First-principles data

Sc$_{3}$GaAl$_{3}$ in Imm2 | DFT (r2SCAN) | density of electronic states at ε$_{F}$ 0.50 per eV per atom
LaSn$_{5}$ in Immm | DFT (r2SCAN) | unscreened free-electron (Drude) plasma energy 5.51 eV | minimum unscreened plasma energy over polarizations 4.19 eV | lowest plasmon energy ħω_pl 13.08 eV | Q$_{LSP}$ (−ε′/ε″) at 633 nm 0.61 | solar absorptance α$_{s}$ (opaque) 29 % | light transmittance τ$_{v}$ of a 10 nm layer 17 %
AgTeS$_{2}$O$_{8}$ in C2/m | r2SCAN+rVV10 | C$_{46}$ -2.2 GPa
RbAl(SeO$_{3}$)(SeO$_{4}$) in R$\bar{3}$m | DFT (r2SCAN) | splitting of the top two valence bands 0.01 eV
Pd$_{6}$PtGa in P4/mmm | DFT (r2SCAN) | density of states at the Fermi energy including spin-orbit interaction 1.03 per eV per atom
La$_{3}$Pd$_{4}$Cu$_{2}$ in C2/m | DFT (r2SCAN) | shortest Pd–Cu bond length 2.49 Å | shortest La–Pd bond length 3.13 Å
Y4ScCu5 in P4/mmm | DFT (r2SCAN) | width of the hyperbolic frequency range 0.00 eV | interband ε$_{2}$ averaged over 800–2500 nm 31
V$_{3}$O$_{4}$F$_{2}$ in P2$_{1}$ | r2SCAN+U shifted to the HSE06 gap | n(0) 2.60 | ε$_{inf}$ 6.78 | refractive index at a wavelength of 589 nm 2.89 | Δn(λ → ∞) 0.254 | birefringence Δn at 589 nm 0.684 | photon energy hν at the 1 per micron onset of direct absorption 1.44 eV
A-type diterbium trioxide | DFT (r2SCAN) | formation energy from the elements -3.83 eV per atom [measured: Tb2O3 (cubic, Ia-3): formation enthalpy -1865.2 kJ/mol, or -3.8663 eV/atom (298 K)]
U$_{2}$Os$_{2}$Zn in Immm | DFT (r2SCAN) | cell volume per atom 18.8 Å³/atom
Ba$_{3}$Ga$_{4}$Ge$_{2}$ in C2/m | DFT (r2SCAN) | Ga–Ga nearest-neighbor distance 2.47 Å | shortest Ga–Ge bond length 2.54 Å | shortest Ba–Ga bond length 3.52 Å | shortest Ba–Ge bond length 3.54 Å
AcZrSbO$_{6}$ in P$\bar{3}$1c | DFT (r2SCAN) | effective mass of conduction electrons within the a–b plane 0.51 mₑ | conduction-band effective mass along c 1.4 mₑ